DFT results

Within r2SCAN, Sb2AlAs3 [I-4m2] is found to have an average DOS within approximately ±0.2 eV of the Fermi level of 0.288 states/eV per atom.
CaTe3 [P4/mmm] was studied in LDA (remark: doubtful), where its average DOS within approximately ±0.2 eV of the Fermi level equals 0.284 states/eV per atom.